Calculated properties

HSE06 gives substitutional Ti on the B site (Ti_B) in BN (boron nitride) [F-43m] (charge -1, spin 1, about Td symmetry, nucleus: B with 4 N at 1.49 to 1.59 Å, 2.61 Å from the atom with the most spin, mean of 12 alike) (remark: in a test radical the isotropic part was over 25% off the all-electron value) an isotropic ¹¹B hyperfine coupling a of 7.01 MHz and an axial ¹¹B hyperfine coupling b (A∥ = a + 2b) of 1.09 MHz.